When the Nb_{Ge} defect in germanium (Ge) is calculated with DD-RSH-CAM, the nearest-neighbour Nb–Ge distance, charge state -2 is 2.70 angstrom and the Nb dopant offset from the lattice site at q = -2 is 1.22 angstrom.
We ran DD-RSH-CAM on the Nb_{Si} defect in zinc-blende GeSi and found that its nearest-neighbour Nb–Ge distance, charge state +1 is 2.49 angstrom, its Nb dopant offset from the lattice site at q = +1 is 0.95 angstrom, its nearest-neighbour Nb–Ge distance, charge state 0 is 2.49 angstrom, its Nb dopant offset from the lattice site at q = 0 is 0.67 angstrom, its nearest-neighbour Nb–Ge distance, charge state -1 is 2.49 angstrom and its Nb dopant offset from the lattice site at q = -1 is 0.14 angstrom.